First-principles data

Compound; Symmetry; Case; Method; Resistivity times mean free path, ρλ (along c) [10⁻¹⁶ Ω m²]
TaNi2Si2; I4/mmm, tetragonal; with the lattice vectors of HfNi2Si2; r²SCAN; 14.56
CaAu2Ag2; I4/mmm, tetragonal; -; PBEsol; 8.084
In2Sc2Zr; I4/mmm; -; r²SCAN; 43.33
Ta2Pd; P4/nmm, tetragonal; -; r²SCAN; 14.52